First-principles data

C2GeNb6Sn (Amm2) by vdW-DF (remark: doubtful: it includes the strain energy of another functional's geometry) → mixing energy relative to Nb3SnC and Nb3GeC in the Cmcm structure 11.07 meV atom⁻¹